| crystal | system | method | atomic charge of the reacting C atom at the transition state from Bader analysis [e] | atomic charge of the reacting Cl atom at the transition state from Bader analysis [e] |
|---|---|---|---|---|
| clean Au(111) | etch step CH3Cl(g) → CH3 (on 1 Au) + Cl (on 3 Au) (CH3Cl breaking its C-Cl bond), simulation cell with a 1.16 nm² cross-section parallel to the surface | r2SCAN+rVV10 | -0.06 | -0.39 |